First-principles data

[r2SCAN] wurtzite AlN, nitrogen–yttrium defect pair (N_i–Y_Al), charge 0, Cs symmetry: length of the defect's N-N bond = 1.351 Å, total spin magnetic moment = 1 μB
[RPBE at r2SCAN's lattice] c-In2O3, nitrogen–nitrogen defect pair (N_O–N_O), charge +2, C2 symmetry: length of the defect's N-N bond = 1.298 Å